H2 adsorbed on Ru(dmbd)(CO)<sub>2</sub>* on a-HfO<sub>2</sub> (6.7 OH per nm²), formed via Ru(dmbd)(CO)<sub>3</sub> → Ru(dmbd)(CO)<sub>2</sub>* + CO (1.19 nm² cell, gas at 10 Pa) was studied in transition-state theory on rev-vdW-DF2//r²SCAN+rVV10 (remark: not checked against measurements; one patch of a glass that a learned potential made; the precursor's own reaction is doubtful), where its log10 of the equilibrium fractional coverage by the intact molecule, ignoring reactions (250 °C) equals -8.3.

Within transition-state theory on rev-vdW-DF2//r²SCAN+rVV10, tris(dimethylamino)silane adsorbed on a full inhibitor layer of butanethiol (bound by BuSH → C4H9S* + ½ H2; 6.1 per nm²) on pristine W(110) (1.48 nm² cell, gas at 10 Pa) (remark: not checked against measurements; with estimated vibrations) is found to have a log10 of the equilibrium fractional coverage by the intact molecule, ignoring reactions (250 °C) of -11.3.

Within transition-state theory on optB88-vdW//r²SCAN+rVV10, tetrakis(dimethylamido)hafnium adsorbed on a full inhibitor layer of diethyl disulfide (bound by Et2S2 → 2 C2H5S*; 2.5 per nm²) on bare Ru(0001) (1.57 nm² cell, gas at 10 Pa) (remark: not checked against measurements; with estimated vibrations) is found to have a log10 of the equilibrium fractional coverage by the intact molecule, ignoring reactions (250 °C) of -7.6.

Within transition-state theory on optB88-vdW//r²SCAN+rVV10, (cyclopentadienyl)tris(dimethylamido)hafnium adsorbed on a full inhibitor layer of CF3COOH (bound by CF3COOH + OH* → C2O2F3* + H2O; 3.4 per nm²), less one molecule per cell, on amorphous SiO2 with 4.1 OH per nm² (1.45 nm² cell, gas at 10 Pa) (remark: not checked against measurements; one patch of a glass that a learned potential made; the slab has a lower form; with estimated vibrations) is found to have a log10 of the equilibrium fractional coverage by the intact molecule, ignoring reactions (250 °C) of -5.5.

Within transition-state theory on optB88-vdW//r²SCAN+rVV10, bis(ethylcyclopentadienyl)ruthenium adsorbed on a full inhibitor layer of 2,2,6,6-tetramethyl-3,5-heptanedione (enol) (bound by Hthd → C11H19O2* + ½ H2; 1.7 per nm²) on pristine (100) surface of TiN (1.78 nm² cell, gas at 10 Pa) (remark: not checked against measurements; its electronic state is in doubt; with estimated vibrations) is found to have a log10 of the equilibrium fractional coverage by the intact molecule, ignoring reactions (250 °C) of -6.5.